Within r2SCAN, the Σ33(441) symmetric tilt grain boundary with a [11̄0] tilt axis in BCC W (remark: this method missed its lab check) is found to have a grain boundary energy per unit area of 2.606 J m-2 and a grain boundary excess volume per unit area of 0.30 Å. the Σ39 (111) twist grain boundary in fcc Cu was studied in r2SCAN (remark: this method missed its lab check), where its grain boundary energy per unit area equals 0.41 J m-2 and its interfacial excess volume per unit area equals 0.12 Å. Within RPBE, the Σ3 (110) twist grain boundary in fcc Rh (remark: the same calculation in r2SCAN missed its lab check) is found to have a grain boundary energy per unit area of 1.110 J m-2. Within PBEsol, the Σ = 9 (5 5 11)_1/(1 1 13)_2 asymmetrical tilt boundary about [11̄0] in f.c.c. aluminum (remark: the same calculation in r2SCAN missed its lab check; may depend on the cell's size) is found to have a grain boundary energy per unit area of 0.431 J m-2. the (11-25)[1-100] symmetric tilt grain boundary in hcp Ru was studied in RPBE (remark: the same calculation in r2SCAN missed its lab check), where its grain boundary energy per unit area equals 1.956 J m-2. Within r2SCAN, the Σ85 (13 1 0)[001] symmetric tilt grain boundary in bcc Mo (remark: this method missed its lab check) is found to have a grain boundary energy per unit area of 1.29 J m-2 and an interfacial excess volume per unit area of 0.12 Å. Within RPBE, the Σ93 (825)[11-2] symmetric tilt grain boundary in fcc Ir (remark: the same calculation in r2SCAN missed its lab check) is found to have a grain boundary energy per unit area of 1.690 J m-2.